First-principles data

adsorbed CH$_{3}$NH$_{2}$ on Mo(110) | detailed balance with unit sticking on RPBE//rev-vdW-DF2 (remark: the same calculation in rev-vdW-DF2 missed its lab check on binding energies) | log10 of the desorption rate constant in s⁻¹ (200 °C) 10.3 | log10 of the desorption rate constant in s⁻¹ (300 °C) 11.3 | log10 of the desorption rate constant in s⁻¹ (400 °C) 11.9